{"formula": "zinc-blende AlP", "sg": "F-43m", "case": "Cu on Al's site, in the growth that favours it most, with chemical potentials relative to the elements of -0.08 eV for Cu and -1.28 eV for Al", "xc": "r2SCAN with HSE06 band edges + a polaron self-interaction correction", "remark": "not checked against measurements", "formation energy at the VBM for charge state -1 [eV]": 2.72, "formation energy with the Fermi level at midgap [eV]": 1.58}
{"formula": "Si2CN4", "sg": "Aea2", "case": "Y on Si's site, with chemical potentials relative to the elements of -5.13 eV for Y and -2.98 eV for Si", "xc": "r2SCAN with HSE06 band edges + a polaron self-interaction correction", "remark": "the host itself is unstable; the chemical potentials are unsure; not converged with the cell's size; not checked against measurements", "formation energy at the VBM for charge state 0 [eV]": 3.66}
{"formula": "ZrSiO₄", "sg": "I4₁/amd, tetragonal", "case": "Nb dopant on a Zr site (Nb(Zr)), under the most favourable growth conditions for the dopant, Δμ_Nb = -1.35 eV and Δμ_Zr = -4.46 eV relative to the elemental phases", "xc": "r2SCAN with HSE06 band edges", "remark": "not checked against measurements", "formation energy at the VBM for charge state +1 [eV]": -3.31, "formation energy at the VBM for charge state 0 [eV]": 0.67, "formation energy with the Fermi level at midgap [eV]": -0.08}
{"formula": "ScAl7N8", "sg": "Cm", "case": "B on Sc's site, an ordered alloy, in the growth that favours it most, with chemical potentials relative to the elements of -1.72 eV for B and -3.33 eV for Sc", "xc": "r2SCAN with HSE06 band edges", "remark": "the host itself is unstable; the chemical potentials are unsure; not checked against measurements", "formation energy at the VBM for charge state +2 [eV]": 0.02}
{"formula": "zinc-blende SiC", "case": "Nb dopant on a C site (Nb(C)), under the most favourable growth conditions for the dopant, Δμ_Nb = -1.08 eV and Δμ_C = -0.33 eV relative to the elemental phases", "xc": "r2SCAN with HSE06 band edges", "remark": "not converged with the cell's size; an unsure finite-size correction; not checked against measurements", "formation energy at the VBM for charge state +4 [eV]": 6.27}
{"formula": "Al2SbAs", "sg": "P-4m2", "case": "Sn on Al's site, an ordered alloy, in the growth that favours it most, with chemical potentials relative to the elements of -0.01 eV for Sn and -0.48 eV for Al", "xc": "r2SCAN+rVV10 with HSE06 band edges", "remark": "not checked against measurements", "formation energy at the VBM for charge state +1 [eV]": -0.25, "formation energy with the Fermi level at midgap [eV]": 0.41}
{"formula": "Al₃InAs₄", "sg": "P4̄3m, cubic", "case": "Ni dopant on an Al site (Ni(Al)), alloy with ordered site occupancies, growth conditions best suited to forming the defect, μ_Ni − μ_Ni(elemental) = -0.36 eV, μ_Al − μ_Al(elemental) = -1.02 eV", "xc": "r2SCAN with HSE06 band edges", "remark": "not checked against measurements", "formation energy at the VBM for charge state 0 [eV]": 1.76, "formation energy at the VBM for charge state -1 [eV]": 2.40, "formation energy at the VBM for charge state -2 [eV]": 4.20, "formation energy at the VBM for charge state -3 [eV]": 6.75, "formation energy with the Fermi level at midgap [eV]": 1.32}
{"formula": "wurtzite BeO", "sg": "P6₃mc, hexagonal", "case": "Au at an interstitial site (Auᵢ), chemical potentials referenced to the elemental phases", "xc": "HSE", "remark": "a lower state may be missing; not checked against measurements", "formation energy at the VBM for charge state 0 [eV]": 13.48, "formation energy at the VBM for charge state -1 [eV]": 19.37}